First-principles data

Task: estimate the r2SCAN result for CaZn₂F₆ [P3̄1m].
Answer: cell volume per atom 12.9 Å³ per atom